DFT results

| compound | case | theory | remark | doping reaction energy (reactants: H2O and hexagonal La2O3, by-product: monoclinic HfO2) [eV per La] | vacuum-level step change ΔΔE_vac (doped minus undoped, dopant side minus opposite side) [eV] |
|---|---|---|---|---|---|
| a free-standing (001) film of 6 cation layers cut from antipolar orthorhombic (Pbca) Hf0.5Zr0.5O2 | indexed on a 10.0 × 5.2 × 5.1 Å cell, Hf and Zr in alternate planes, bare, doped with 1 La for Hf and 1 interstitial H per 53 Å² cell, dopants in the outermost cation layer | r2SCAN on r2SCAN+rVV10 geometries | not checked against measurements; includes a lasting rearrangement of the host | -2.424 | -0.47 |